Computed values

Calculations on MoCl5 adsorbed on a full inhibitor layer of diethyl disulfide (bound by Et2S2 → 2 C2H5S*; 2.8 per nm²) on clean TiN (100) facet (1.78 nm² cell) with r2SCAN+rVV10 (remark: not checked against measurements; its electronic state is in doubt; the adsorbed precursor is ionized, so this holds only at about one per cell) yield a molecular adsorption energy (negative if bound) of -1.58 eV.